{"compound": "BiCu₃Ni₄O₁₂", "space_group": "Im3̄, cubic", "method": "r²SCAN", "spin-wave stiffness [meV Å²]": 366, "magnetic exchange stiffness (Aex) [pJ/m]": 3.1}
{"compound": "Rb₂Hg₂PdCl₈", "space_group": "C2/m, monoclinic", "method": "r2SCAN+rVV10", "electric field gradient Vzz at Hg [×10²¹ V/m²]": -49.5, "η of the EFG at Hg": 0.32}